{"formula": "Si₂N₂O/Si(001)", "case": "Si dangling bond (backed by three Si, a centre of the Pb family) near the interface, 0.8 Å into the Si from interface 1, total charge +1, reaction: Si-H + H on an anion → bare Si + H2", "xc": "HISS + transition-state theory with a kT/h prefactor", "remark": "one path at one site in one model; the H2 is bound to the site; the same calculation in HSE06 missed its lab check", "log10 of the zero-point-corrected forward rate per second (at 125 °C)": 6.2, "log10 of the zero-point-corrected forward rate per second (at 400 °C)": 9.2, "log10 of the zero-point-corrected reverse rate per second (at 125 °C)": 7.5, "log10 of the zero-point-corrected reverse rate per second (at 400 °C)": 9.9}
{"formula": "Pca2₁ Hf₀.₅Zr₀.₅O₂ with 6.25% Sc on cation sites, compensated by vacancies on 1.56% of O sites", "case": "(001) film with ε_xx = ε_yy = -1% in the film plane, one Hf₁₅Zr₁₅Sc₂O₆₃ SQS supercell, homogeneous reversal via space group Pbcm, O atoms traversing the cation planes", "xc": "r²SCAN+rVV10", "remark": "not checked against measurements", "switching barrier [meV per formula unit]": 148.1, "energy of the reversed state relative to the start, with the dopants left in place [meV per formula unit]": 2.5, "spontaneous polarization (half the charge switched along c) [μC/cm²]": 66.3}
{"formula": "Al[iPrNC(CH3)NiPr](CH₃) on the (110) face of NiAl exposing both Al and Ni atoms", "case": "iPr-amd: N,N'-diisopropylacetamidinate", "xc": "RPBE//rev-vdW-DF2", "remark": "the same calculation in rev-vdW-DF2 missed its lab check", "formation energy (against Al(s), CH4(g), NH3(g) and H2(g)) [eV]": 8.15}
{"formula": "an O vacancy with added N near the interface of amorphous Al2O3 on bixbyite In2O3(001)", "case": "0.1 Å into the amorphous Al2O3 from interface 1", "xc": "r2SCAN", "remark": "one site in one model; a nearby site is lower; a lower state of another sort isn't counted; a lower structure may be missing; includes a wider rearrangement of the stack; not checked against measurements", "passivation reaction energy (negative if exothermic) exchanging atoms with N2 molecules (Fermi level at mid-gap of bixbyite In2O3) [eV]": 1.45, "passivation reaction energy (negative if exothermic) from NH3, releasing 3/2 H2 (Fermi level at mid-gap of bixbyite In2O3) [eV]": 2.44}
{"formula": "Si₀.₅Ge₀.₅(100) (2×1) reconstruction with one H on each atom of the dimers", "case": "etch step (*Si)SiH3 + H(g) → *Si• + SiH4(g) (H• breaking the last Si-Si back bond; once the site has reacted with 2 H2), starting site geometry: one Si bound to H (1.49 Å), H (1.49 Å), H (1.49 Å) and Si (2.35 Å), cell area: 1.22 nm²", "xc": "HSE06-D3(BJ)//r²SCAN+rVV10", "remark": "not checked against measurements; one random arrangement of the alloy", "reaction energy (from the separated reactants to the separated products) [eV]": -1.17, "reaction energy (from the separated reactants to the adsorbed products, before desorption) [eV]": -1.54, "desorption energy of the gaseous product [eV]": 0.36}
{"formula": "tBuOH adsorbed on hydroxylated anatase TiO2(001), with 4.7 terminal OH per nm²", "case": "molecular adsorption, coverage 0.78 nm⁻²", "xc": "r²SCAN+rVV10", "remark": "not checked against measurements; the real surface's reconstruction is left out", "adsorption energy (negative if bound) [eV]": -0.93}
{"formula": "Al-doped tetragonal (P42/nmc) HfO₂ with Al on 12.5% of cation sites and compensating vacancies on 3.12% of O sites", "case": "Hf₂₈Al₄O₆₂ SQS supercell, one configuration, matched to the polar phase's (111) plane at 0% biaxial strain, own lowest-energy orientation", "xc": "r2SCAN", "remark": "not checked against measurements; the tetragonal cell is distorted, and is tetragonal only on average", "theoretical band gap (counting any defect levels) [eV]": 4.74}
{"formula": "N_S in free-standing monolayer 1T-PtS₂", "xc": "rev-vdW-DF2", "remark": "such values missed their lab check", "transition level above valence band (+1/0) [eV]": -0.05, "transition level below conduction band (+1/0) [eV]": 1.81, "transition level relative to the vacuum level (+1/0) [eV]": -6.61, "transition level above valence band (0/-1) [eV]": 1.55, "transition level below conduction band (0/-1) [eV]": 0.21, "transition level relative to the vacuum level (0/-1) [eV]": -5.01}
{"formula": "H_S in free-standing monolayer 1T-ZrS₂", "xc": "HSE06", "remark": "depends on the cell's size; not checked against measurements", "formation energy when neutral (from H2 gas and α-S) [eV]": 2.59}
{"formula": "H-terminated Si(100)-(2×1) (one H per dimer atom)", "case": "Cl atom (bonded to Nb; Cl-Nb 2.33 Å; one of 4 alike) of intact adsorbed NbCl5, areal coverage of 0.85 per square nanometer", "xc": "HSE06 ΔSCF on r²SCAN+rVV10 geometries", "remark": "its lab check passed, but had no case like this; less sure, as electrons probably drifted into a level that the hole pulls down", "core-level Cl 2p3/2 binding energy (from the vacuum level of the adsorbate-free surface, calibrated to one measured line) [eV]": 203.74}
{"formula": "OH-functionalized amorphous SiO₂ at 4.1 OH/nm²", "case": "etch step (*O)SiF3 + FNO(g) → *ONO + SiF4(g) (FNO breaking the last Si-O back bond; once the site has reacted with 2 HF), reaction site: Si, initial bonds to F: 1.56, 1.57 and 1.57 Å, to O: 1.60 Å, bond broken: 1.60 Å, cell area: 1.45 nm²", "xc": "r²SCAN+rVV10", "remark": "one patch of a glass that a learned potential made; one site of one small amorphous model; the surface is metastable, as it has a lower form", "length of the new O-N bond in the product [Å]": 1.52}
{"formula": "gaseous HfH", "case": "name: hafnium monohydride", "xc": "binary-encounter-Bethe (BEB) theory on Hartree-Fock orbitals with an ωB97M-V threshold", "remark": "not checked against measurements; its ionization threshold is unsure; Hartree-Fock's electronic state may differ from DFT's", "total electron-impact ionization cross section at 8 eV [Å²]": 0.451, "total electron-impact ionization cross section at 10 eV [Å²]": 1.59, "total electron-impact ionization cross section at 12 eV [Å²]": 2.61, "total electron-impact ionization cross section at 15 eV [Å²]": 4.05, "total electron-impact ionization cross section at 20 eV [Å²]": 5.57, "total electron-impact ionization cross section at 30 eV [Å²]": 6.83}
{"formula": "gallium nitride (GaN)", "case": "sodium substituting for gallium, charge 0, spin 1, about Cs symmetry, nucleus: Ga with 4 N at 1.87 to 1.98 Å, 3.96 Å from the atom with the most spin", "xc": "PBEsol on HSE06 geometries", "quadrupole coupling eQVzz/h of ⁶⁹Ga [MHz]": -16.8, "net spin on the atom (in its Voronoi cell) [electrons]": -0.001}
{"formula": "α-alumina", "case": "silver substituting for aluminum, charge state -2, Ag relaxed off-center", "xc": "r2SCAN", "displacement of Ag from the lattice site [Å]": 0.52}
{"formula": "N(CH₃)₂* + O* -> CH₃NCH₂* + OH* on Ru (0001)", "xc": "rev-vdW-DF2", "remark": "this method missed its lab check", "activation barrier from the separately adsorbed reactants [eV]": 1.37}
{"formula": "adsorbed layer of fluorine atoms on the Si termination of C49-TiSi₂(021) (lattice constants a < c < b)", "case": "periodic surface cell of 1.36 square nanometres", "xc": "RPBE//rev-vdW-DF2", "remark": "not checked against measurements; the surface itself rearranges; may be far too high, as forms that rebuild the surface were set aside", "mean formation energy per adsorbate (13.3 per nm², against F2(g)) [eV]": -3.64, "mean formation energy per adsorbate (18.4 per nm², against F2(g)) [eV]": -3.56}